First-principles data

Formula; Case; Functional; Remark; Result
a 4-layer stack of InSe in AbbA CaaC AbbA BccB stacking; sites lettered from the bottom, anions in capitals; HSE06 on r2SCAN+rVV10 geometries; not checked against measurements; calculated VBM–CBM gap 1.5 eV
isolated neutral Al–Mn atom pair; lowest-energy state found, with respect to the isolated atoms; scalar-relativistic ωB97M-V; not checked against measurements; "interaction potential at an internuclear distance of 1 Å 61.69 eV; interaction potential at an internuclear distance of 1.1 Å 39.31 eV; interaction potential at an internuclear distance of 1.2 Å 25.68 eV; interaction potential at an internuclear distance of 1.3 Å 16.90 eV; interaction potential at an internuclear distance of 1.4 Å 11.33 eV; interaction potential at an internuclear distance of 1.5 Å 7.684 eV"